Crystal	Symmetry	Case	Theory	Calculated electronic band gap [eV]	lab value
tetragonal PTO	#99	(001) in-plane biaxial strain of -1%	PBEsol	1.72	-
gamma-copper iodide	#216	-	HSE06	2.73	band gap 2.95 eV (298 K)
delafossite copper indium oxide	-	under 3 GPa pressure	HSEsol	1.81	-
ordered In0.25Al0.75As	#215	-	LDA	1.36	-
MgPbSe2	P4/mmm	-	PBEsol	0.00	-
ordered SrSe0.25S0.75	#221	-	r²SCANh	3.34	-
ullmannite-type PdSSb	-	-	HSEsol	0.00	-
magnesium aluminate spinel	#227	under 1.5 GPa pressure	GLLB-SC	9.02	-